{"formula": "K4CdO3", "sg": "Cc", "xc": "r2SCAN", "m*_DOS (electrons) [mₑ]": 0.49, "conduction band effective density of states Nc at room temperature [per cm³]": 8.6e+18, "energy separation to the next conduction band [eV]": 1.51, "mh [mₑ]": 7.8, "m*_DOS,h [mₑ]": 8.4, "NV (300 K) [per cm³]": 6.1e+20}
{"formula": "Na₃HoCl₆", "sg": "P2₁/c, no. 14", "xc": "r2SCAN+rVV10", "m*_DOS (electrons) [mₑ]": 12, "conduction band effective density of states Nc at room temperature [per cm³]": 1e+21, "energy separation to the next conduction band [eV]": 0.00, "mh [mₑ]": 3.8, "m*_DOS,h [mₑ]": 4.5, "NV (300 K) [per cm³]": 2.4e+20}
{"formula": "FeTiMoO₆", "sg": "P4₂nm, no. 102", "xc": "r2SCAN+U", "m*_DOS (electrons) [mₑ]": 2.8, "conduction band effective density of states Nc at room temperature [per cm³]": 1.2e+20, "splitting between the lowest CB and the next like-spin CB [eV]": 0.02, "mh [mₑ]": 15, "m*_DOS,h [mₑ]": 19, "NV (300 K) [per cm³]": 2e+21}
{"formula": "Fr₂PuO₃", "sg": "Cmc2₁, no. 36", "xc": "r2SCAN+rVV10", "m*_DOS (electrons) [mₑ]": 20, "conduction band effective density of states Nc at room temperature [per cm³]": 2.2e+21, "splitting between the lowest CB and the next like-spin CB [eV]": 0.19, "mh [mₑ]": 4.7, "m*_DOS,h [mₑ]": 11, "NV (300 K) [per cm³]": 9.3e+20}
{"formula": "Lu(CO₃)(OH)", "sg": "P2₁2₁2₁, no. 19", "xc": "r2SCAN", "m*_DOS (electrons) [mₑ]": 7.5, "conduction band effective density of states Nc at room temperature [per cm³]": 5.2e+20, "energy separation to the next conduction band [eV]": 0.00, "mh [mₑ]": 4.1, "m*_DOS,h [mₑ]": 8.4, "NV (300 K) [per cm³]": 6.1e+20}
{"formula": "SrFePuO₆", "sg": "P3̄1c, no. 163", "xc": "r2SCAN+U", "m*_DOS (electrons) [mₑ]": 9.8, "conduction band effective density of states Nc at room temperature [per cm³]": 7.7e+20, "splitting between the lowest CB and the next like-spin CB [eV]": 0.00, "ΔE from CBM to opposite-spin CBM [eV]": 0.16, "mh [mₑ]": 7.0, "m*_DOS,h [mₑ]": 7.5}
{"formula": "Mg₆FeVO₈", "sg": "Cmmm, no. 65", "xc": "r2SCAN+U", "m*_DOS (electrons) [mₑ]": 4.3, "conduction band effective density of states Nc at room temperature [per cm³]": 2.2e+20, "splitting between the lowest CB and the next like-spin CB [eV]": 0.03, "mh [mₑ]": 4.0, "m*_DOS,h [mₑ]": 5.5, "NV (300 K) [per cm³]": 3.3e+20}
{"formula": "C₃₂H₂₆N₂O₁₂", "sg": "P1̄, no. 2", "xc": "r2SCAN+rVV10", "m*_DOS (electrons) [mₑ]": 16, "conduction band effective density of states Nc at room temperature [per cm³]": 1.6e+21, "energy separation to the next conduction band [eV]": 1.18, "mh [mₑ]": 41, "m*_DOS,h [mₑ]": 11, "NV (300 K) [per cm³]": 9.4e+20}
{"formula": "SrZn₂F₆", "sg": "C2/m, no. 12", "xc": "r2SCAN", "m*_DOS (electrons) [mₑ]": 0.56, "conduction band effective density of states Nc at room temperature [per cm³]": 1e+19, "energy separation to the next conduction band [eV]": 3.36, "mh [mₑ]": 7.3, "m*_DOS,h [mₑ]": 14, "NV (300 K) [per cm³]": 1.3e+21}
{"formula": "ZnIn2Se2S2", "sg": "P1", "xc": "r2SCAN+rVV10", "m*_DOS (electrons) [mₑ]": 0.18, "conduction band effective density of states Nc at room temperature [per cm³]": 1.9e+18, "energy separation to the next conduction band [eV]": 1.44, "mh [mₑ]": 0.65, "m*_DOS,h [mₑ]": 1.1, "NV (300 K) [per cm³]": 2.9e+19}
{"formula": "TlCdTeBr", "sg": "P3m1, no. 156", "xc": "r2SCAN+rVV10", "m*_DOS (electrons) [mₑ]": 0.28, "conduction band effective density of states Nc at room temperature [per cm³]": 3.7e+18, "energy separation to the next conduction band [eV]": 2.05, "mh [mₑ]": 0.86, "m*_DOS,h [mₑ]": 2.0, "NV (300 K) [per cm³]": 7.1e+19}
{"formula": "CuHg₂AlTe₄", "sg": "Pmn2₁, no. 31", "xc": "r2SCAN+rVV10", "m*_DOS (electrons) [mₑ]": 0.063, "conduction band effective density of states Nc at room temperature [per cm³]": 3.9e+17, "energy separation to the next conduction band [eV]": 0.38, "mh [mₑ]": 0.73, "m*_DOS,h [mₑ]": 0.90, "NV (300 K) [per cm³]": 2.1e+19}
{"formula": "BaTa₂O₆", "sg": "P4/mmm, no. 123", "xc": "r2SCAN", "m*_DOS (electrons) [mₑ]": 0.98, "conduction band effective density of states Nc at room temperature [per cm³]": 2.4e+19, "energy separation to the next conduction band [eV]": 0.05, "mh [mₑ]": 2.2, "m*_DOS,h [mₑ]": 4.8, "NV (300 K) [per cm³]": 2.7e+20}
{"formula": "KMg3AlSi3O10(OH)2", "sg": "P1", "xc": "r2SCAN", "m*_DOS (electrons) [mₑ]": 0.55, "conduction band effective density of states Nc at room temperature [per cm³]": 1e+19, "energy separation to the next conduction band [eV]": 1.67, "mh [mₑ]": 6.1, "m*_DOS,h [mₑ]": 8.8, "NV (300 K) [per cm³]": 6.6e+20}
{"formula": "LiAcOTe", "sg": "P4/nmm, no. 129", "xc": "r2SCAN", "m*_DOS (electrons) [mₑ]": 0.42, "conduction band effective density of states Nc at room temperature [per cm³]": 6.9e+18, "energy separation to the next conduction band [eV]": 0.58, "mh [mₑ]": 0.65, "m*_DOS,h [mₑ]": 2.7, "NV (300 K) [per cm³]": 1.1e+20}
{"formula": "PbCd(SeO₄)₂", "sg": "R3̄, no. 148", "xc": "r2SCAN", "m*_DOS (electrons) [mₑ]": 0.65, "conduction band effective density of states Nc at room temperature [per cm³]": 1.3e+19, "energy separation to the next conduction band [eV]": 1.28, "mh [mₑ]": 5.6, "m*_DOS,h [mₑ]": 11, "NV (300 K) [per cm³]": 9.4e+20}